DFT results

## orthorhombic C4PdTh6 in Cmcm, #63
DFT-r2SCAN results
bulk modulus: 106 GPa